DFT results

HfRu2Cd [P4/mmm] by PBEsol+DMFT -> theoretical electronic band gap 0.00 eV
ordered Mg0.25Cd0.75S [P3m1], -1.5% axial strain in the [0001] direction by DFT (LDA) -> theoretical electronic band gap 1.42 eV
Sc6InN7 [I4/mmm] by DD-RSH-CAM -> theoretical electronic band gap 1.29 eV
Hf2NS [P6_3/mmc] by hybrid DFT (HSE06) -> theoretical electronic band gap 0.00 eV
Pb2MgSSe2 [Imm2], +1.5% uniaxial strain along [100], other dimensions held by M11 -> theoretical electronic band gap 5.41 eV
La2ZrInO [P4/mmm] by AM05 -> theoretical electronic band gap 0.00 eV
ZrV3C4 [Pmm2], on the lattice of TiV3C4 by DFT (PBEsol) -> theoretical electronic band gap 0.00 eV
NaCl-type CdS, (111) biaxial strain, ε∥ = +3%, ε⊥ = 0 by hybrid DFT (HSE06) -> theoretical electronic band gap 1.13 eV; vs measured: unstrained CdS (phase not stated): band gap = 2.42 eV (direct, bulk)
CsKAgSb [P21/m], -1.2% biaxial strain in the (001) plane by DFT (r2SCAN) -> theoretical electronic band gap 1.23 eV
CdGa2S4 [P-42m] by DFT (LDA) -> theoretical electronic band gap 1.65 eV; vs measured: CdGa2S4 (I-4): band gap = 3.44 eV (298 K, direct; nature of gap disputed, absorption)
Au2GeSb [R3m] by HISS+SOC -> theoretical electronic band gap 0.00 eV
Heusler MnCo2Si [Fm-3m] by hybrid DFT (HSE06) -> theoretical electronic band gap 0.00 eV; vs measured: band gap = 0 eV (full-Heusler, metallic, no gap)
Hf2NbSe2Te4 [P3m1] by r2SCAN+rVV10 -> theoretical electronic band gap 0.00 eV
K2MnF2Cl4 [I4/mmm] by hybrid DFT (HSE06) -> theoretical electronic band gap 2.04 eV
Rb2PtSe2 [Immm], +1.2% biaxial strain in the (100) plane by B3LYP -> theoretical electronic band gap 2.32 eV
CuSn2Sb [R-3m], lattice parameters set to AuSn2Sb values by v2-sregTM -> theoretical electronic band gap 0.00 eV